Crystal; Symmetry; Case; Functional; Remark; Result
ScRuZn5; P4/mmm; on the lattice of ScRuAl5; PET-OMat-S (machine-learned potential); -; K0 79 GPa
Na2H4InO4I; P4/nmm; -; GAM; doubtful; harmonic mean of the directional hole effective masses 1.557 mₑ